When the etch step HCl(g) → Cl (held as an anion, near the surface but with no covalent bond to it) + H (on 1 O) (HCl splitting its H-Cl bond, starting over Ta and O) on amorphous Ta2O5 with 4.7 OH per nm² (1.27 nm² cell) is calculated with RPBE//r2SCAN+rVV10 (remark: not checked against measurements; one patch of a glass that a learned potential made; the surface is metastable, as it has a lower form), the initial-state adsorption energy E$_{ad}$ (negative for binding) is -0.18 eV, the E(product) − E(separated reactants) is -0.23 eV and the lowest-energy-product ΔE for the same dissociation, from separated reactants, bonding may differ from the equation is -0.54 eV.
When interstitial H near the interface of amorphous ZrO2 on amorphous Al2O3 (0.3 Å into the amorphous Al2O3 from interface 2, bonded to 1 O at charge +1, bonded to 2 Zr at charge -1) is calculated with DFT (r2SCAN) (remark: one site in one model; a metastable level in HSE06; the H stays a proton, with its electrons on the stack's own atoms; the same calculation in HSE06 missed its lab check), the (0/-1) charge transition level above the VBM of amorphous ZrO$_2$ is 1.13 eV.
When the reaction Ga(CH3)2* + H* → GaCH3* + CH4(g) (elimination from an adsorbed fragment; the group's CH3 leaves with the other site's H) at neighbouring atoms of two dimers in one row (Ge-Ga(CH3)2 and Ge-H) on otherwise hydrogen-covered, 2×1-reconstructed (001) surface of silicon (2.36 nm² cell) is calculated with rev-vdW-DF2//r2SCAN+rVV10 (remark: not checked against measurements), the barrier height ΔE‡ is 1.51 eV and the E$_a$,rev (from adsorbed products) is 1.60 eV.
When oxygen-site sulfur neighboring hafnium-site zirconium in m-hafnium dioxide (charge -1, spin 1/2, on the O site with 3 Hf at a mean 2.08 Å, about C1 symmetry, nucleus: Hf with 7 O at 2.05 to 2.27 Å, 3.16 Å from the atom with the most spin) is calculated with r2SCAN on HSE06 geometries (remark: hardly checked against measurements for such a metal; the isotropic part lacks core polarization), the A$_{iso}$(¹⁷⁷Hf) is -21.4 MHz and the axial part (A∥ − A$_{iso}$)/2 of the ¹⁷⁷Hf hyperfine tensor is 3.43 MHz.
When Al on Zr's site next to N on O's site in monoclinic ZrO2 (space group P21/c) (charge +3, spin 1/2, on the O site with 3 Zr at a mean 2.09 Å, about C1 symmetry, nucleus: N with 2 O at 1.30 to 1.35 Å, 1 Al at 1.92 Å and 1 Zr at 2.86 Å, part of the defect and with the most spin) is calculated with hybrid DFT (HSE06), the p contribution to the site's PAW-sphere spin magnetisation is 0.397 electrons.
We ran binary-encounter-Bethe (BEB) theory on Hartree-Fock orbitals with an ωB97M-V threshold on gaseous SiH2(SMe) (name: dihydrido(methanethiolato)silicon) (remark: this method missed its lab check) and found that its maximum total electron-impact ionization cross section is 10.8 Å².
When the transition state of the gas-phase ligand exchange Sn(CH3)4 + Zn(C2H5)2 → Sn(C2H5)(CH3)3 + Zn(C2H5)(CH3) (singlet path) is calculated with ωB97X-D3(BJ), the imaginary frequency magnitude is 167 cm-1, the r(Sn–Zn) for the extra bond linking the two reactants is 2.65 Å, the Mayer bond order of the extra tin–zinc bond connecting the two reactant fragments is 0.22 and the net Hirshfeld charge on the first reactant moiety is 0.00 e.
When tantalum-site osmium in hexagonal TaN (tantalum(III) nitride) (space group P-62m, No. 189) (the lowest of the inequivalent sites) is calculated with DFT (r2SCAN) (remark: not checked against measurements; may not be converged with the cell's size), the solution energy of Os relative to bulk Os and bulk Ta is 4.14 eV.